Relaxed structures from a DFT study of SiH2I adsorbed on Si-terminated CoSi2(111) precovered with 3.4 (EtCp) per nm²

They can include metastable forms and reference structures, such as a clean host or a free molecule. Learned potentials proposed many of the starting structures, and made any amorphous part.

A slab (C35Co48H47ISi97), relaxed in rev-vdW-DF2 with the first 72 atoms held:
228
Lattice="13.1029 0 0 -6.5515 11.3475 0 0 0 30" pbc="T T F"
Si 4.368 0 6
Si 10.919 0 6
Si 1.092 1.891 6
Si 7.643 1.891 6
Si -2.184 3.783 6
Si 4.368 3.783 6
Si 1.092 5.674 6
Si 7.643 5.674 6
Si -2.184 7.565 6
Si 4.368 7.565 6
Si -5.46 9.456 6
Si 1.092 9.456 6
Co 2.184 0 6.772
Co 8.735 0 6.772
Co -1.092 1.891 6.772
Co 5.46 1.891 6.772
Co 2.184 3.783 6.772
Co 8.735 3.783 6.772
Co -1.092 5.674 6.772
Co 5.459 5.674 6.772
Co -4.368 7.565 6.772
Co 2.184 7.565 6.772
Co -1.092 9.456 6.772
Co 5.459 9.456 6.772
Si 0 0 7.544
Si 6.551 0 7.544
Si 3.276 1.891 7.544
Si 9.827 1.891 7.544
Si 0 3.783 7.544
Si 6.551 3.783 7.544
Si -3.276 5.674 7.544
Si 3.276 5.674 7.544
Si 0 7.565 7.544
Si 6.551 7.565 7.544
Si -3.276 9.456 7.544
Si 3.276 9.456 7.544
Si 2.184 0 9.088
Si 8.735 0 9.088
Si -1.092 1.891 9.088
Si 5.46 1.891 9.088
Si 2.184 3.783 9.088
Si 8.735 3.783 9.088
Si -1.092 5.674 9.088
Si 5.459 5.674 9.088
Si -4.368 7.565 9.088
Si 2.184 7.565 9.088
Si -1.092 9.456 9.088
Si 5.459 9.456 9.088
Co 0 0 9.861
Co 6.551 0 9.861
Co 3.276 1.891 9.861
Co 9.827 1.891 9.861
Co 0 3.783 9.861
Co 6.551 3.783 9.861
Co -3.276 5.674 9.861
Co 3.276 5.674 9.861
Co 0 7.565 9.861
Co 6.551 7.565 9.861
Co -3.276 9.456 9.861
Co 3.276 9.456 9.861
Si 4.368 0 10.633
Si 10.919 0 10.633
Si 1.092 1.891 10.633
Si 7.643 1.891 10.633
Si -2.184 3.783 10.633
Si 4.368 3.783 10.633
Si 1.092 5.674 10.633
Si 7.643 5.674 10.633
Si -2.184 7.565 10.633
Si 4.368 7.565 10.633
Si -5.46 9.456 10.633
Si 1.092 9.456 10.633
Si 0 0.005 12.168
Si 3.257 1.913 12.174
Si 9.841 1.882 12.173
Si 0.027 3.769 12.174
Si 6.545 3.793 12.17
Si -3.256 5.66 12.172
Si 3.284 5.685 12.175
Si -0.001 7.569 12.169
Si 6.551 7.572 12.177
Si -3.284 9.441 12.175
Si 3.282 9.48 12.178
Si -0.024 11.345 12.168
Co 4.322 0.006 12.939
Co 7.641 1.885 12.925
Co -2.143 3.762 12.949
Co 1.097 5.681 12.925
Co -5.467 9.471 12.943
Co 10.945 0.02 12.988
Co 1.083 1.871 12.992
Co 4.375 3.791 12.972
Co 7.649 5.687 12.956
Co -2.189 7.552 12.969
Co 4.366 7.582 12.961
Co 1.096 9.459 12.951
Si 5.456 1.892 13.645
Si 8.744 3.779 13.583
Si -1.099 9.464 13.635
Si 8.722 0.002 13.692
Si 2.196 3.8 13.698
Si -1.064 5.671 13.71
Si 5.463 5.693 13.696
Si -4.367 7.563 13.719
Si 2.181 7.577 13.696
Si 5.446 9.45 13.732
Si 2.175 0 13.764
Si -1.076 1.892 13.797
Si 4.348 0.046 15.234
Si -2.127 3.821 15.233
Si 1.126 5.708 15.226
Si 7.616 9.424 15.184
Si 1.154 1.906 15.274
Si 7.599 1.894 15.262
Si 4.355 3.835 15.35
Si 7.624 5.713 15.302
Si -2.099 7.459 15.284
Si 4.328 7.612 15.303
Si 1.103 9.515 15.302
Si 4.325 11.343 15.264
Co 8.774 3.798 15.812
Co 5.45 1.91 15.906
Co -1.122 9.461 15.891
Co 8.765 0.054 16.035
Co 2.158 3.817 15.985
Co 5.443 5.727 15.971
Co -4.358 7.604 16.042
Co 2.107 7.57 15.983
Co -0.976 5.605 16.085
Co 5.457 9.492 16.078
Co -4.387 11.332 16.231
Co -1.05 1.937 16.318
Si -3.216 9.421 16.446
Si 13.058 0.009 16.51
Si 9.803 1.964 16.482
Si 0.091 3.797 16.715
Si 6.633 3.834 16.742
Si 9.784 5.67 16.657
Si -0.076 11.332 16.679
Si 3.357 1.933 16.764
Si 3.302 5.739 16.814
Si 6.519 7.522 16.763
Si 3.226 9.392 16.793
Si -0.09 7.709 16.95
C -4.416 8.7 17.983
C 6.51 9.931 18
C 8.77 0.034 18.108
C 1.808 3.8 18.063
C -1.044 5.442 18.146
C -4.128 10.236 18.057
C -5.41 10.951 18.072
C 7.17 8.559 18.28
C -2.559 5.355 18.414
Si 11.639 1.862 18.55
C 2.664 2.583 18.479
C 2.589 5.039 18.546
C 0.728 11.296 18.458
H 9.264 0.879 18.612
C 2.849 10.072 18.593
H 0.914 3.72 18.728
C 6.743 3.792 18.689
H 10.191 4.347 18.674
C -0.601 6.818 18.697
H -3.796 8.14 18.689
H 5.75 10.176 18.746
H 1.026 0.404 18.812
H 5.779 3.255 18.792
H -0.588 4.669 18.797
H -3.351 10.585 18.751
H 2.041 1.773 18.879
H 1.95 5.845 18.931
H 6.869 0.825 18.982
H 11.393 0.498 19.112
H 10.457 2.622 19.069
H 3.805 10.209 19.12
H 8.168 2.083 19.191
H 5.908 5.834 19.158
H 0.366 6.765 19.213
C 0.618 10.071 19.268
C 1.797 9.417 19.411
C 3.576 3.121 19.521
C 7.782 3.054 19.456
C 6.599 5.053 19.453
C -2.765 6.339 19.481
H 4.943 7.605 19.514
C 3.518 4.475 19.553
C -1.716 7.178 19.649
H 4.975 1.53 19.722
C 7.014 8.232 19.765
H -0.308 9.802 19.759
H 7.559 7.303 19.955
H 2.909 7.689 20.023
H 9.427 6.351 20.076
H 4.107 5.093 20.232
C 5.575 8.12 20.255
H 7.537 9.028 20.336
H -1.985 9.211 20.293
C 4.401 2.211 20.382
C 2.114 8.345 20.41
H 5.131 9.107 20.439
C 8.124 3.746 20.579
C 7.377 4.994 20.569
H 1.242 7.705 20.601
I -0.12 2.485 20.742
C -1.71 8.228 20.726
H 2.851 0.716 20.825
H 9.582 1.328 20.936
H 5.143 2.8 20.945
H -0.69 8.351 21.123
H 5.516 7.56 21.201
C 3.585 1.344 21.353
H 7.429 5.739 21.366
H 10.076 3.747 21.461
H -3.712 7.961 21.582
H 3.355 9.702 21.616
C 9.071 3.327 21.664
C 9.184 1.812 21.841
C 2.547 8.968 21.75
H 4.254 0.678 21.92
C -2.659 7.947 21.895
H 8.198 1.368 22.052
H 3.027 1.966 22.067
H 1.7 9.496 22.212
H -2.451 6.964 22.343
H 2.898 8.194 22.45
H 8.746 3.788 22.613
H 9.865 1.561 22.668
H -2.538 8.715 22.673

A slab (C35Co48H47ISi97), relaxed in rev-vdW-DF2 with the first 72 atoms held:
228
Lattice="13.1029 0 0 -6.5515 11.3475 0 0 0 30" pbc="T T F"
Si 4.368 0 6
Si 10.919 0 6
Si 1.092 1.891 6
Si 7.643 1.891 6
Si -2.184 3.783 6
Si 4.368 3.783 6
Si 1.092 5.674 6
Si 7.643 5.674 6
Si -2.184 7.565 6
Si 4.368 7.565 6
Si -5.46 9.456 6
Si 1.092 9.456 6
Co 2.184 0 6.772
Co 8.735 0 6.772
Co -1.092 1.891 6.772
Co 5.46 1.891 6.772
Co 2.184 3.783 6.772
Co 8.735 3.783 6.772
Co -1.092 5.674 6.772
Co 5.459 5.674 6.772
Co -4.368 7.565 6.772
Co 2.184 7.565 6.772
Co -1.092 9.456 6.772
Co 5.459 9.456 6.772
Si 0 0 7.544
Si 6.551 0 7.544
Si 3.276 1.891 7.544
Si 9.827 1.891 7.544
Si 0 3.783 7.544
Si 6.551 3.783 7.544
Si -3.276 5.674 7.544
Si 3.276 5.674 7.544
Si 0 7.565 7.544
Si 6.551 7.565 7.544
Si -3.276 9.456 7.544
Si 3.276 9.456 7.544
Si 2.184 0 9.088
Si 8.735 0 9.088
Si -1.092 1.891 9.088
Si 5.46 1.891 9.088
Si 2.184 3.783 9.088
Si 8.735 3.783 9.088
Si -1.092 5.674 9.088
Si 5.459 5.674 9.088
Si -4.368 7.565 9.088
Si 2.184 7.565 9.088
Si -1.092 9.456 9.088
Si 5.459 9.456 9.088
Co 0 0 9.861
Co 6.551 0 9.861
Co 3.276 1.891 9.861
Co 9.827 1.891 9.861
Co 0 3.783 9.861
Co 6.551 3.783 9.861
Co -3.276 5.674 9.861
Co 3.276 5.674 9.861
Co 0 7.565 9.861
Co 6.551 7.565 9.861
Co -3.276 9.456 9.861
Co 3.276 9.456 9.861
Si 4.368 0 10.633
Si 10.919 0 10.633
Si 1.092 1.891 10.633
Si 7.643 1.891 10.633
Si -2.184 3.783 10.633
Si 4.368 3.783 10.633
Si 1.092 5.674 10.633
Si 7.643 5.674 10.633
Si -2.184 7.565 10.633
Si 4.368 7.565 10.633
Si -5.46 9.456 10.633
Si 1.092 9.456 10.633
Si 6.477 0.007 12.181
Si 3.317 1.859 12.158
Si 9.838 1.89 12.19
Si -0.106 3.779 12.153
Si 6.481 3.771 12.177
Si -3.247 5.664 12.184
Si 3.337 5.686 12.168
Si -0.075 7.58 12.176
Si 6.496 7.556 12.173
Si -3.233 9.472 12.184
Si 3.318 9.455 12.179
Si 6.479 11.322 12.167
Co 1.035 1.869 12.846
Co 7.595 1.888 12.924
Co 1.048 5.691 12.853
Co 7.618 5.659 12.882
Co 1.055 9.463 12.87
Co 7.632 9.451 12.868
Co 10.904 0.004 13.1
Co 4.352 3.754 13.129
Co 4.364 7.549 13.136
Co -2.207 7.574 13.102
Co 4.363 0.034 13.211
Co 10.898 3.773 13.162
Si 2.101 3.774 13.303
Si 2.136 7.576 13.508
Si 8.678 7.558 13.546
Si -4.432 11.343 13.528
Si 8.68 0.002 13.564
Si 8.667 3.777 13.581
Si -1.04 5.685 13.747
Si -1.035 1.888 13.808
Si 5.528 5.658 13.789
Si -1.036 9.464 13.77
Si 5.538 9.45 13.765
Si 5.534 1.894 13.882
Si 1.334 1.93 15.115
Si 1.413 5.689 15.15
Si 7.828 1.855 15.244
Si 7.929 5.685 15.204
Si -5.157 9.447 15.198
Si 1.387 9.434 15.168
Co 2.613 3.791 15.374
Si -1.82 7.547 15.433
Si 4.74 11.335 15.399
Si 4.781 0.008 15.527
Si -1.794 3.785 15.466
Si 4.8 3.768 15.467
Si 4.832 7.588 15.47
Co 2.542 0.061 15.73
Co 2.601 7.554 15.703
Co 9.074 3.76 15.803
Co -4.04 7.571 15.757
Co 2.524 11.312 15.788
Co -0.679 5.66 16.021
Co -0.71 9.426 16.046
Co 5.835 5.653 16.095
Co 5.885 9.521 16.106
Co -0.705 1.893 16.217
Co 5.789 1.896 16.377
Si 0.479 0.023 16.553
Si 10.027 1.839 16.604
Si 0.615 3.805 16.603
Si 0.488 7.574 16.577
Si 3.373 2.033 16.713
Si 7.018 3.835 16.726
Si 3.507 5.598 16.707
Si -2.959 5.672 16.73
Si 3.555 9.412 16.715
Si -3.021 9.481 16.72
Si 6.995 7.524 16.84
Si 0.482 11.243 16.828
C 1.604 3.853 18.23
C 5.905 9.57 18.152
C 5.712 1.382 18.31
H 10.174 1.856 18.284
Si -1.286 2.282 18.294
C 2.593 5.047 18.405
H -2.282 10.835 18.378
C 2.51 2.606 18.477
C 6.386 2.687 18.48
C 4.417 9.389 18.499
C -2.746 6.065 18.647
H -2.988 7.147 18.573
C 6.63 8.307 18.626
C -2.835 9.911 18.631
H 4.695 1.277 18.687
H 2.077 5.968 18.73
H 6.306 10.458 18.676
C 6.686 0.327 18.752
H 1.928 1.728 18.797
H 5.74 3.521 18.786
H -1.599 3.66 18.76
H -0.485 6.294 18.904
H 4.004 10.265 19.019
H 0.916 3.904 19.102
H 7.606 8.505 19.098
C 7.614 2.401 19.234
H -1.046 8.613 19.187
H -4.763 10.979 19.217
C -1.422 5.925 19.32
H -0.271 10.789 19.254
C 7.758 1.058 19.439
H 8.347 5.37 19.434
C 4.402 8.172 19.35
C 3.483 4.49 19.46
C 5.633 7.615 19.489
C -1.97 9.086 19.515
C -3.955 10.317 19.521
H 9.722 0.284 19.643
C 3.4 3.142 19.564
H 8.313 3.163 19.58
C 9.419 5.437 19.608
H 6.374 5.646 19.915
H 3.505 7.818 19.867
H 1.649 9.664 20.036
H 4.069 5.116 20.123
C 8.815 0.402 20.26
I -0.627 1.262 20.523
H 3.808 1.251 20.514
C -1.582 5.35 20.547
C 6.011 6.539 20.459
C 3.934 2.328 20.716
C 10.107 5.034 20.712
C -2.51 9.054 20.764
C -3.738 9.841 20.785
C 1.868 10.389 20.837
H 5.015 2.501 20.857
H 5.115 6.23 21.018
H 7.98 7.348 21.007
H 9.117 1.09 21.066
H 0.467 5.051 21.083
H 2.686 9.977 21.445
C 7.056 6.993 21.484
H 0.972 10.467 21.471
H 9.682 4.553 21.596
C -0.517 5.121 21.578
H -2.093 8.527 21.62
H -5.619 9.889 21.805
H 2.113 2.508 21.912
C 3.196 2.668 22.022
C -4.564 10.139 22.01
H -0.686 4.151 22.074
H 6.648 7.809 22.099
H 7.325 6.162 22.153
H -0.212 7.198 22.177
H -4.555 11.229 22.184
H 3.351 3.722 22.297
C -0.471 6.232 22.638
H 3.558 2.039 22.849
H -1.447 6.348 23.135
H -4.101 8.337 23.16
C -4.099 9.43 23.282
H 0.28 6.009 23.41
H -3.078 9.734 23.556
H -4.759 9.676 24.126

A slab (C35Co48H47ISi97), relaxed in rev-vdW-DF2 with the first 72 atoms held:
228
Lattice="13.1029 0 0 -6.5515 11.3475 0 0 0 30" pbc="T T F"
Si 4.368 0 6
Si 10.919 0 6
Si 1.092 1.891 6
Si 7.643 1.891 6
Si -2.184 3.783 6
Si 4.368 3.783 6
Si 1.092 5.674 6
Si 7.643 5.674 6
Si -2.184 7.565 6
Si 4.368 7.565 6
Si -5.46 9.456 6
Si 1.092 9.456 6
Co 2.184 0 6.772
Co 8.735 0 6.772
Co -1.092 1.891 6.772
Co 5.46 1.891 6.772
Co 2.184 3.783 6.772
Co 8.735 3.783 6.772
Co -1.092 5.674 6.772
Co 5.459 5.674 6.772
Co -4.368 7.565 6.772
Co 2.184 7.565 6.772
Co -1.092 9.456 6.772
Co 5.459 9.456 6.772
Si 0 0 7.544
Si 6.551 0 7.544
Si 3.276 1.891 7.544
Si 9.827 1.891 7.544
Si 0 3.783 7.544
Si 6.551 3.783 7.544
Si -3.276 5.674 7.544
Si 3.276 5.674 7.544
Si 0 7.565 7.544
Si 6.551 7.565 7.544
Si -3.276 9.456 7.544
Si 3.276 9.456 7.544
Si 2.184 0 9.088
Si 8.735 0 9.088
Si -1.092 1.891 9.088
Si 5.46 1.891 9.088
Si 2.184 3.783 9.088
Si 8.735 3.783 9.088
Si -1.092 5.674 9.088
Si 5.459 5.674 9.088
Si -4.368 7.565 9.088
Si 2.184 7.565 9.088
Si -1.092 9.456 9.088
Si 5.459 9.456 9.088
Co 0 0 9.861
Co 6.551 0 9.861
Co 3.276 1.891 9.861
Co 9.827 1.891 9.861
Co 0 3.783 9.861
Co 6.551 3.783 9.861
Co -3.276 5.674 9.861
Co 3.276 5.674 9.861
Co 0 7.565 9.861
Co 6.551 7.565 9.861
Co -3.276 9.456 9.861
Co 3.276 9.456 9.861
Si 4.368 0 10.633
Si 10.919 0 10.633
Si 1.092 1.891 10.633
Si 7.643 1.891 10.633
Si -2.184 3.783 10.633
Si 4.368 3.783 10.633
Si 1.092 5.674 10.633
Si 7.643 5.674 10.633
Si -2.184 7.565 10.633
Si 4.368 7.565 10.633
Si -5.46 9.456 10.633
Si 1.092 9.456 10.633
Si 6.568 0.023 12.171
Si 3.249 1.908 12.163
Si 9.843 1.871 12.182
Si -0.024 3.787 12.182
Si 6.552 3.785 12.162
Si 9.841 5.644 12.18
Si 3.292 5.704 12.171
Si 6.556 7.536 12.175
Si 0.016 7.591 12.166
Si -3.299 9.454 12.177
Si 3.294 9.479 12.183
Si 6.541 11.342 12.171
Co 4.358 0.007 12.909
Co 1.048 1.894 12.949
Co 4.375 3.793 12.936
Co 1.099 5.694 12.91
Co -2.176 7.558 12.901
Co 10.953 0.002 13.017
Co 7.67 1.925 12.975
Co 10.904 3.752 13.002
Co 7.666 5.638 12.973
Co 4.387 7.598 12.988
Co 7.604 9.441 12.971
Co 1.112 9.477 12.953
Si 2.175 0.008 13.627
Si 5.452 1.896 13.619
Si 2.182 3.799 13.648
Si -4.355 7.552 13.636
Si -1.085 9.471 13.643
Si 8.738 0.008 13.698
Si -1.076 5.676 13.667
Si 5.461 5.677 13.661
Si 2.186 7.587 13.691
Si 12.003 1.884 13.818
Si 8.743 3.781 13.815
Si 5.444 9.458 13.826
Si 4.371 0.025 15.218
Si 1.079 1.909 15.238
Si 1.139 5.705 15.219
Si -2.119 7.557 15.177
Si 7.645 1.963 15.302
Si 4.292 3.821 15.274
Si 10.893 3.762 15.305
Si 7.652 5.628 15.287
Si 4.345 7.635 15.335
Si 7.567 9.426 15.271
Si 1.041 9.483 15.319
Si 4.361 11.322 15.341
Co 2.148 0.004 15.89
Co 5.462 1.901 15.867
Co 2.123 3.776 15.94
Co 5.442 5.729 15.911
Co -4.329 7.568 15.9
Co -1.152 9.461 15.929
Co 8.706 0.056 15.961
Co -1.052 5.663 15.955
Co 2.165 7.574 15.961
Co -1.103 1.925 16.33
Co 5.437 9.457 16.294
Co 8.747 3.84 16.359
Si -3.309 9.478 16.495
Si 0.03 3.852 16.621
Si -3.189 5.777 16.561
Si 0.047 0.017 16.654
Si 9.779 1.849 16.706
Si 3.328 1.864 16.671
Si 6.399 3.839 16.662
Si 6.634 7.485 16.732
Si 6.518 0.026 16.824
Si 3.292 5.701 16.78
Si 0.015 7.561 16.816
Si 3.094 9.492 16.851
C -1.717 9.445 17.914
C 1.92 3.665 17.969
C 5.586 8.751 18.223
C 6.017 10.17 18.334
C 2.743 2.444 18.443
C 8.953 2.885 18.403
C 8.255 4.191 18.352
H -2.726 9.415 18.424
H 0.966 3.629 18.548
C 2.638 4.911 18.498
C -0.963 8.22 18.465
H 4.596 8.417 18.535
C -1.017 10.682 18.506
Si -0.89 2.04 18.591
C 6.792 3.89 18.571
H -1.608 7.341 18.642
H 1.569 9.685 18.578
H 4.832 0.169 18.687
C 6.703 7.909 18.732
H 5.253 10.848 18.731
H 2.121 1.612 18.806
C 2.638 9.486 18.785
C 7.968 1.919 18.919
H 9.929 2.955 18.903
H 1.904 5.638 18.885
H 8.406 6.264 18.891
C 6.748 2.499 19.025
H 9.921 5.363 19.033
C -5.791 10.116 19.038
H 8.174 0.87 19.089
H 6.179 4.64 19.078
H 0.354 1.519 19.233
C 8.83 5.302 19.199
H 5.833 1.984 19.295
H 6.449 6.996 19.282
H 2.381 7.29 19.283
C 7.69 8.832 19.301
H 9.854 0.224 19.409
H 11.176 1.392 19.444
H -5.252 11.004 19.359
C 3.59 3.019 19.509
C 3.535 4.37 19.566
C 2.746 8.256 19.61
H -3.49 7.92 19.654
C -0.365 8.765 19.702
C 3.193 10.53 19.679
C -0.421 10.123 19.766
H 4.12 2.399 20.233
I -0.905 4.158 20.214
H 4.789 5.998 20.174
C -4.285 8.449 20.21
H -3.258 10.386 20.341
H 0.049 8.126 20.483
C 4.13 5.234 20.631
C 8.581 5.047 20.695
H 7.298 0.287 20.772
C 3.28 8.569 20.825
H 8.427 7.702 20.921
C 3.564 9.994 20.877
H 8.817 4.006 20.961
H 7.535 5.242 20.973
C -3.689 9.615 21
C -0.099 10.958 20.972
H 3.304 5.821 21.072
H 5.588 0.282 21.152
H 9.226 5.692 21.308
H 5.688 3.876 21.359
H 6.255 10.452 21.509
H 3.462 7.878 21.649
H -4.454 10.098 21.626
C 4.858 4.485 21.745
H -2.88 9.259 21.652
H 10.706 0.451 21.849
C 4.161 10.714 22.047
H 1.086 9.528 22.11
C 0.199 10.163 22.242
H 4.168 3.813 22.277
C 5.591 10.255 22.363
H 5.273 5.19 22.481
H -0.646 9.515 22.52
H 5.626 9.173 22.568
H 3.524 10.552 22.936
H 0.394 10.845 23.083
H 5.99 10.78 23.243

A slab (C35Co48H47ISi97), relaxed in rev-vdW-DF2 with the first 72 atoms held:
228
Lattice="13.1029 0 0 -6.5515 11.3475 0 0 0 30" pbc="T T F"
Si 4.368 0 6
Si 10.919 0 6
Si 1.092 1.891 6
Si 7.643 1.891 6
Si -2.184 3.783 6
Si 4.368 3.783 6
Si 1.092 5.674 6
Si 7.643 5.674 6
Si -2.184 7.565 6
Si 4.368 7.565 6
Si -5.46 9.456 6
Si 1.092 9.456 6
Co 2.184 0 6.772
Co 8.735 0 6.772
Co -1.092 1.891 6.772
Co 5.46 1.891 6.772
Co 2.184 3.783 6.772
Co 8.735 3.783 6.772
Co -1.092 5.674 6.772
Co 5.459 5.674 6.772
Co -4.368 7.565 6.772
Co 2.184 7.565 6.772
Co -1.092 9.456 6.772
Co 5.459 9.456 6.772
Si 0 0 7.544
Si 6.551 0 7.544
Si 3.276 1.891 7.544
Si 9.827 1.891 7.544
Si 0 3.783 7.544
Si 6.551 3.783 7.544
Si -3.276 5.674 7.544
Si 3.276 5.674 7.544
Si 0 7.565 7.544
Si 6.551 7.565 7.544
Si -3.276 9.456 7.544
Si 3.276 9.456 7.544
Si 2.184 0 9.088
Si 8.735 0 9.088
Si -1.092 1.891 9.088
Si 5.46 1.891 9.088
Si 2.184 3.783 9.088
Si 8.735 3.783 9.088
Si -1.092 5.674 9.088
Si 5.459 5.674 9.088
Si -4.368 7.565 9.088
Si 2.184 7.565 9.088
Si -1.092 9.456 9.088
Si 5.459 9.456 9.088
Co 0 0 9.861
Co 6.551 0 9.861
Co 3.276 1.891 9.861
Co 9.827 1.891 9.861
Co 0 3.783 9.861
Co 6.551 3.783 9.861
Co -3.276 5.674 9.861
Co 3.276 5.674 9.861
Co 0 7.565 9.861
Co 6.551 7.565 9.861
Co -3.276 9.456 9.861
Co 3.276 9.456 9.861
Si 4.368 0 10.633
Si 10.919 0 10.633
Si 1.092 1.891 10.633
Si 7.643 1.891 10.633
Si -2.184 3.783 10.633
Si 4.368 3.783 10.633
Si 1.092 5.674 10.633
Si 7.643 5.674 10.633
Si -2.184 7.565 10.633
Si 4.368 7.565 10.633
Si -5.46 9.456 10.633
Si 1.092 9.456 10.633
Si 13.041 0.021 12.129
Si 6.545 7.521 12.141
Si 3.307 1.926 12.162
Si 9.831 1.88 12.193
Si -0.008 3.83 12.173
Si 6.524 3.761 12.171
Si -3.239 5.665 12.177
Si 3.319 5.665 12.18
Si -0.019 7.577 12.179
Si -3.241 9.438 12.157
Si 3.282 9.454 12.182
Si -0.061 11.323 12.189
Co 1.059 1.935 12.906
Co 7.599 1.867 12.922
Co 7.645 5.641 12.91
Co 1.116 5.711 12.922
Co 7.581 9.432 12.873
Co -2.162 3.772 13.008
Co 4.406 7.561 12.95
Co 1.079 9.45 12.965
Co 4.388 11.346 13.012
Co 4.326 0.015 13.116
Co 4.38 3.751 13.081
Co -2.19 7.577 13.056
Si -4.46 11.341 13.305
Si 2.165 3.815 13.64
Si 8.722 3.75 13.612
Si 8.693 7.561 13.559
Si 2.161 11.344 13.64
Si -1.044 5.681 13.741
Si 5.51 5.651 13.745
Si 2.213 7.575 13.699
Si -1.06 1.904 13.796
Si 5.498 1.877 13.848
Si -1.071 9.455 13.795
Si 5.478 9.459 13.755
Si 7.727 1.9 15.229
Si 1.161 1.951 15.217
Si 1.24 5.72 15.239
Si 7.887 5.692 15.205
Si 4.525 7.545 15.188
Si -5.367 9.546 15.156
Si 11.13 0.034 15.298
Si 1.088 9.427 15.286
Co 2.437 0.069 15.4
Si -1.998 3.782 15.356
Si 4.613 3.796 15.412
Si -1.974 7.511 15.411
Si -1.897 11.344 15.453
Co -4.192 7.688 15.795
Co 2.365 3.795 15.904
Co 8.893 3.786 15.87
Co 2.339 11.344 15.898
Co -0.903 5.643 16.04
Co 2.375 7.598 16.026
Co 5.713 5.736 16.088
Co -0.918 1.871 16.248
Co -1.041 9.396 16.198
Co 5.636 9.491 16.242
Co 5.647 1.854 16.289
Si 3.38 9.497 16.443
Si 6.812 7.587 16.46
Si 9.895 1.891 16.556
Si 0.443 0.04 16.695
Si 3.295 1.811 16.664
Si 0.226 3.829 16.713
Si 6.796 3.805 16.738
Si 3.419 5.638 16.67
Si -3.156 5.72 16.781
Si -3.323 9.645 16.75
Si 0.213 7.499 16.852
Si 0.295 11.241 16.863
H 5.459 1.792 17.934
C 3.388 8.025 17.926
C 5.556 6.799 18.017
C 4.548 9.058 18.035
C 5.836 8.338 18.07
C 4.026 6.64 18.23
C -0.888 9.278 18.22
C 1.519 0.083 18.284
C 6.174 2.725 18.265
C 2.492 1.309 18.384
H 8.291 6.137 18.422
Si 11.706 1.663 18.471
H 2.589 8.269 18.63
H -1.891 9.292 18.649
C -4.083 10.23 18.551
H 8.064 1.573 18.739
H 1.956 2.22 18.689
C 9.341 5.86 18.651
C -0.134 8.046 18.717
C -0.066 10.494 18.657
H 6.143 6.252 18.768
H 6.564 8.693 18.811
H 4.431 9.879 18.751
H 10.337 2.148 18.915
H 4.367 3.923 18.9
H -4.623 9.343 18.921
H 11.664 0.267 19.025
H 8.986 3.659 18.985
C 7.243 2.177 19.118
H -0.771 7.242 19.119
H -0.683 11.276 19.133
H 0.867 0.156 19.179
C 5.313 3.485 19.206
H 1.535 5.993 19.325
C 3.411 0.839 19.447
H 2.441 4.487 19.401
C 9.392 4.577 19.386
H -3.043 7.886 19.396
C -3.134 6.823 19.594
C 0.873 8.591 19.642
C 0.972 9.945 19.581
C -3.186 10.846 19.609
H 2.586 11.329 19.634
C 3.688 6.251 19.676
C 2.374 5.497 19.835
H 3.982 1.515 20.088
H 4.51 5.647 20.072
H 3.684 7.175 20.287
H 1.451 7.973 20.328
C 7.046 2.601 20.396
I -0.131 2.77 20.393
C 1.944 10.781 20.352
C 5.846 3.409 20.468
C 9.978 4.767 20.593
H -2.042 9.298 20.628
C -2.759 6.17 20.737
H 3.467 9.284 20.843
C -2.661 10.181 20.846
H 7.935 0.22 20.884
H 2.104 5.381 20.896
H 7.707 2.414 21.244
H 10.158 4 21.347
H -4.449 9.008 21.332
C 2.829 10.028 21.344
H -1.999 10.898 21.363
H 6.238 5.995 21.501
H -0.063 6.155 21.494
H 4.312 4.328 21.667
C 5.36 4.004 21.756
H -1.946 7.806 21.849
C -3.817 9.789 21.782
H 3.492 10.729 21.87
C -2.11 6.729 21.969
H -4.449 10.664 21.994
H 2.227 9.498 22.098
C 6.244 5.17 22.231
H 7.29 4.849 22.344
C -0.777 6.061 22.325
H 5.37 3.215 22.53
H -0.901 4.989 22.533
H -3.437 9.398 22.737
H -2.807 6.613 22.821
H 5.896 5.564 23.197
H -0.334 6.533 23.216
